First-principles data

monoclinic HfO2 (P21/c), W on Hf's site, charge -2, spin 1, about C1 symmetry, nucleus: Hf with 7 O at 2.01 to 2.27 Å, 3.19 Å from the atom with the most spin | PBEsol on HSE06 geometries (remark: hardly checked against measurements for such a metal; this charge is never the stable one; the isotropic part lacks core polarization) | isotropic hyperfine coupling constant of ¹⁷⁷Hf 13.5 MHz | ¹⁷⁷Hf anisotropic hyperfine parameter b (A∥ = a + 2b) 0.34 MHz